- bismuth trichloride (space group P21/m, no. 11): HSE06 calculated least direct gap 4.14 eV
- Ba3Dy2O3(BO3)2 (space group P63/mmc, no. 194): HSE06 (remark: 4f levels left out) calculated least direct gap 4.83 eV